Calculated properties

B3C5CeU3 (space group #25) by PBEsol => volume 11.6 Å³ per atom
Al4NP3 (space group #221) by LAK => density of states within about 0.4 eV of the Fermi level 0.202 states/eV per atom
Cs2BaCd2Te4 (space group C2/m) by PBEsol => energy of formation -0.98 eV per atom
MgHg4Zn3S8 (space group P3m1), neutral Hg vacancy (site 4 of 4), 48-atom cell, from the pure elements by MACE-MPA-0+D3(BJ) (machine-learned potential) => defect formation energy 2.02 eV
BiIn3Te4 (space group #139), (100) facet, 6.2 Å film by r2SCAN => mean distance to the nearest neighbour 2.997 Å, distance between the film's outermost nuclei 3.398 Å, shortest distance between two atoms 2.893 Å
MoNTi (space group #129), V(N)^{×} defect, 24-atom cell by SCAN+rVV10 => density of states within about 0.4 eV of the Fermi level 0.490 states/eV per atom
AuC2Nb4Si (space group #187), (11-20) facet, 6.3 Å film by HSE06 (remark: doubtful: it includes the strain energy of another functional's geometry) => surface energy 2.48 J/m²
O8Ru2TaV (space group #44) by LDA (remark: doubtful: it includes the strain energy of another functional's geometry) => energy of formation -2.30 eV per atom
Ca3Zn2Ge4 (space group C2/m), (110) surface, 11.7 Å film by HSEsol => work function 3.33 eV
CaGePRh2 (space group #107), (100) facet, 6.0 Å film by HSE06 => theoretical band gap 0.00 eV
CuRh5Ti4 (space group #123), V(Cu)^{×} defect, 40-atom cell by r2SCAN => density of states within about 0.4 eV of the Fermi level 0.819 states/eV per atom
Ni5InP (space group P4/mmm), Ag substituting for Ni (12-fold site), 1 in 20 by SOGGA => density of states within about 0.4 eV of the Fermi level 0.407 states/eV per atom
HfNbTi2C4 (space group Cm), (010) surface, 7.8 Å film by rev-vdW-DF2 => work function 4.08 eV
Al3Ni2Ti (space group #123) by r2SCAN => density of states within about 0.4 eV of the Fermi level 0.524 states/eV per atom
ordered In0.8Ga0.2Te0.6Se0.4 (space group #166), (11-20) facet, 6.3 Å film by WC (remark: doubtful: it includes the strain energy of another functional's geometry) => surface energy 0.41 J/m²
MnPd4 (space group #87), (110) facet, 8.6 Å film by HSE06 (remark: not the ground state; doubtful: it includes the strain energy of another functional's geometry) => surface energy 1.66 J/m²